amorphous In-Ga-Zn oxide (In:Ga:Zn = 1:3:6), Zn atom (neighbours O at 1.91, 1.99, 2.00 and 2.07 Å; nearest metal Ga at 2.96 Å; 2.43 Å from the defect) at interstitial H (charge +1; as a hydroxyl; nearest metals Zn at 2.3 Å, Zn at 2.4 Å, Zn at 2.5 Å, Zn at 2.6 Å and In at 2.8 Å)
functional: LAK on r²SCAN geometries
remark: such values missed their lab check; a learned potential made the glass; includes a lasting rearrangement of the glass
quadrupole coupling C_Q of ⁶⁷Zn: 15.9 MHz
field-gradient asymmetry η: 0.35

amorphous oxide of Ga and Zn in the atomic ratio 1:2, Zn atom (bonded to 4 O at 1.92 to 2.08 Å), defect-free, quenched sample 3
functional: HSE06 on r²SCAN geometries
remark: such values missed their lab check; a learned potential made the glass
quadrupole coupling C_Q of ⁶⁷Zn: 20.4 MHz

amorphous oxide of In and Zn in the atomic ratio 1:5, Zn atom (bonded to 4 O at 1.93 to 2.06 Å) (the higher in coupling of 2 such), defect-free, quenched sample 4
functional: r²SCAN
remark: such values missed their lab check; a learned potential made the glass
quadrupole coupling C_Q of ⁶⁷Zn: 17.4 MHz
field-gradient asymmetry η: 0.40

amorphous Ga-Zn oxide (Ga:Zn = 1:1), Zn atom (bonded to 4 O at 1.91 to 2.08 Å) (the higher in coupling of 2 such), defect-free, quenched sample 8
functional: r²SCAN
remark: such values missed their lab check; a learned potential made the glass
quadrupole coupling C_Q of ⁶⁷Zn: 24.6 MHz
field-gradient asymmetry η: 0.71

a-InGaZnO (In:Ga:Zn = 2:1:3), Zn atom (neighbours O at 1.92, 2.09 and 2.13 Å; H at 1.54 Å; nearest metal Zn at 3.04 Å; 1.54 Å from the defect) at an O vacancy with one H 3.6 Å away (charge -1; as H on metal; the missing O was bonded to 1 In, 2 Ga and 1 Zn; the metals nearest to the vacant site are Ga at 1.3 Å, In at 1.7 Å, Zn at 2.7 Å, Ga at 3.1 Å and Zn at 3.3 Å)
functional: HSE06 on r²SCAN geometries
remark: such values missed their lab check; a learned potential made the glass; metals trap two of the electrons, and in HSE06 such forms are almost never as stable as charge +1
quadrupole coupling C_Q of ⁶⁷Zn: -39.6 MHz
field-gradient asymmetry η: 0.30

amorphous In-Ga-Zn oxide (In:Ga:Zn = 1:3:2), Zn atom (bonded to 4 O; 3.09 Å from the defect) at an O vacancy holding one H (charge -1; as H on metal; the missing O was bonded to 2 Ga and 2 Zn; nearest metals Ga at 1.8 Å, Zn at 2.2 Å, Ga at 2.4 Å, Zn at 3.3 Å and Ga at 3.6 Å)
functional: LAK on r²SCAN geometries
remark: such values missed their lab check; a learned potential made the glass; metals trap two of the electrons, and in HSE06 such forms are almost never as stable as charge +1
quadrupole coupling C_Q of ⁶⁷Zn: 22.6 MHz

amorphous oxide of In and Zn in the atomic ratio 1:3, Zn atom (with a share of the trapped electrons; neighbours O at 1.93 and 2.05 Å; nearest metal Zn at 2.58 Å; 1.93 Å from the defect) at an O vacancy holding one H (charge -1; as H on metal; the missing O was bonded to 2 In and 2 Zn; nearest metals Zn at 1.9 Å, In at 1.9 Å, Zn at 2.1 Å, In at 2.4 Å and Zn at 2.7 Å)
functional: HSE06 on r²SCAN geometries
remark: such values missed their lab check; a learned potential made the glass; it may ionize in a larger cell; metals trap two of the electrons, and in HSE06 such forms are almost never as stable as charge +1
quadrupole coupling C_Q of ⁶⁷Zn: 39.1 MHz
field-gradient asymmetry η: 0.67

amorphous oxide of Ga and Zn in the atomic ratio 1:5, Zn atom (bonded to 5 O; 2.89 Å from the defect) at interstitial H (charge -1; as H on metal; nearest metals Zn at 1.6 Å, Zn at 1.7 Å, Zn at 2.7 Å, Zn at 2.9 Å and Zn at 3.0 Å)
functional: LAK on r²SCAN geometries
remark: such values missed their lab check; a learned potential made the glass; usually not the lowest form at this charge; includes a lasting rearrangement of the glass; the sign means little, as η is near 1
quadrupole coupling C_Q of ⁶⁷Zn: -7.5 MHz